Computed values

When LuOs2Al2B in P4/mmm is calculated with PBEsol (remark: doubtful), the DOS near EF (about ±0.2 eV) is 0.353 states/eV per atom. When β-oxalic acid (at 4 GPa) is calculated with HSE06+D3(BJ), the wavenumber of the lowest-lying optical phonon at the Brillouin zone centre (negative if imaginary) is 93.45 cm⁻¹. When PbCa4TeSe4 in I4/m is calculated with HSE06, the calculated minimum direct band gap is 2.239 eV. We ran HSE06 on FeB2O4 in C2/c (remark: not the ground state) and found that its atomic volume is 8.1 Å3/atom. When GaRhMg in P-62m is calculated with LDA, the DOS near EF (about ±0.2 eV) is 0.372 states/eV per atom. We ran PBEsol on Au2Li6IBr3 in C2 and found that its average electron effective mass is 0.50 mₑ. When Nb2Zr2CN3 in P4mm is calculated with PET-OMAD-S (machine-learned potential), the atomic volume is 11.3 Å3/atom. When K2NiF4-type dicalcium silicate is calculated with LAK, the E_form is -3.16 eV/atom. When Ca2SiO4 (phase not stated) is measured, the formation enthalpy is -2307.5 kJ/mol (single crystal, 298 K). When PtTaSi in Pnma is calculated with LAK, the DOS near EF (about ±0.4 eV) is 0.471 states/eV per atom. We ran EAM (force field) on Au in Im-3m and found that its ΔE vs. FCC is 60.77 meV/atom. When Zr2ScAg in P4mm is calculated with PBEsol (remark: without LO-TO splitting), the ω_max(Γ) is 204 cm⁻¹. We ran PBEsol on Ge2C3 in C2/m (remark: doubtful: two programs disagree under PBEsol) and found that its calculated energy gap is 0.23 eV. When In2Sc2S in R-3m (-1.5% [11-20] uniaxial strain) is calculated with PBEsol, the DOS near EF (about ±0.2 eV) is 0.641 states/eV per atom, the strain energy per atom is 1.304 meV/atom and the σ_uniaxial (tensile > 0) is -1.208 GPa. We ran LDA on Sc4AlGa3 in Cm and found that its DOS near EF (about ±0.2 eV) is 1.014 states/eV per atom. We ran HSE06 on AgCu8 in I4/mmm (+2.4% biaxial strain in the (001) plane, other dimensions held) (remark: doubtful: the k-mesh, or the interpolation on it, may be too coarse) and found that its DOS near EF (about ±0.2 eV) is 0.243 states/eV per atom. When ZrHfN2 in P-3m1 is calculated with LAK, the atomic volume is 12.1 Å3/atom. We ran PBEsol+D3(BJ) on TlCs3F4 in R3m and found that its wavenumber of the lowest-lying optical phonon at the Brillouin zone centre (negative if imaginary) is 33.27 cm⁻¹. When gallium(I) bromide (GaBr) in C2/m is calculated with rVV10, the average Br-site bond length (2 nearest neighbors) is 2.617 angstrom. When GaAg3Ca in I4mm is calculated with PET-OMat-S (machine-learned potential), the Voigt–Reuss–Hill shear modulus is 7.57 GPa, the VRH-averaged elastic modulus E is 21.73 GPa, the elastic tensor component C11 is 53.97 GPa, the elastic tensor component C12 is 53.19 GPa, the elastic tensor component C13 is 57.35 GPa and the elastic tensor component C33 is 87.38 GPa. When Ag2LaAs2 in P-3m1 is calculated with HSE06, the E_form is -0.66 eV/atom. We ran PET-OMAD-S (machine-learned potential) on Sn3NiBa in I4mm (biaxially strained by -2% in the (001) plane) (remark: without LO-TO splitting) and found that its ω_max(Γ) is 207 cm⁻¹. When In2AlGa2Sb5 in R3m is calculated with LDA, the atomic volume is 30.3 Å3/atom. When Ir5PdMo2 in Amm2 is calculated with HSE06, the E_form is -0.27 eV/atom. We ran HSE06+D3(BJ) on Bi2S2Se in R3m and found that its calculated minimum direct band gap is 0.875 eV and its harmonic average of the effective mass of holes over crystal directions is 0.259 mₑ.